First-principles data

LaMnMg<sub>2</sub> in No. 123 by PBEsol => density 4.453 g/cm3, average nearest-neighbor distance 2.944 Å, length of lattice vector a 3.315 Å, lattice parameter c 8.227 Å, mean distance between the magnesium site and the 5 closest atoms 2.883 Å
TaNb3P4 in Cmmm by PBE => density 7.444 g/cm3, average nearest-neighbor distance 2.530 Å, length of lattice vector a 7.150 Å, b lattice parameter 10.14 Å, lattice parameter c 3.591 Å, mean distance between the phosphorus site and the 6 closest atoms 2.534 Å
K2PbSnH6 in P4/mmm by r2SCAN => density 3.983 g/cm3, average nearest-neighbor distance 2.348 Å, length of lattice vector a 4.421 Å, lattice parameter c 8.748 Å, mean distance between the hydrogen site and the 2 closest atoms 2.203 Å
Sr<sub>3</sub>Cr<sub>2</sub>O<sub>5</sub>Br<sub>2</sub> in No. 139 by PBEsol => density 5.163 g/cm3, average nearest-neighbor distance 2.286 Å, length of lattice vector a 3.915 Å, lattice parameter c 25.45 Å, mean distance between the chromium site and the 5 closest atoms 1.949 Å